Computed values

When Hg on Si's site in α-quartz SiO2 in P3221 (charge -2, atom: O with 1 Si at 1.56 Å and 1 Hg at 2.25 Å, 2.2 Å from the defect) is calculated with DFT-r2SCAN, the ground-state partial charge on oxygen from Bader analysis is -1.48 e and the change in O Bader charge relative to the perfect crystal is 0.14 e.
When Se on O's site in monoclinic HfO2 in P21/c (charge 0, on the O site with 3 Hf at 2.04 to 2.14 Å, atom: O with 4 Hf at 2.06 to 2.26 Å, 4.3 Å from the defect) is calculated with DFT-r2SCAN, the ground-state partial charge on oxygen from Bader analysis is -1.33 e and the change in O Bader charge relative to the perfect crystal is 0.02 e.